Simulation summary

Task: estimate the DFT (r2SCAN) result for Ag₁₅Al₄Sn (space group P4/mmm, No. 123).
Answer: N(EF) 0.29 per eV per atom